Calculated properties

Q: What does LDA give for the (11-20) surface of CoNi in R-3m (3.7 Å film)?
A: The net spin moment is 1.26 μ_B/atom.

Task: estimate the PET-OMAD-S (machine-learned potential) result for SnPbTe2(110) in P4/mmm (13.0 Å thick film).
Answer: E_surf 0.19 J/m²

Q: What does r²SCAN give for Ag3Mg(100) in I4/mmm (10.2 Å thick film)?
A: The work function is 3.95 eV.

Task: estimate the WC result for In2GaScO6 in R3.
Answer: harmonic mean of the directional hole effective masses 1.988 m₀

Task: estimate the LDA result for GaNi2Sb(100) in Pmn21 (5.4 Å thick film) (remark: doubtful: it includes the strain energy of another functional's geometry).
Answer: E_surf 1.53 J/m²

Q: What does PBE+D3(BJ) give for Cd3TeSSe in Cm?
A: The heat of formation is -0.51 eV/atom.

Task: estimate the MACE-MPA-0 (machine-learned potential) result for Ni4Fe3Pt in I4/mmm.
Answer: transverse acoustic velocity vT in polycrystalline form 3.055 km/s and elastic Debye temperature θD 443.6 K

Task: estimate the RPBE result for AlCuCoTi in P4mm.
Answer: calculated E_gap 0.00 eV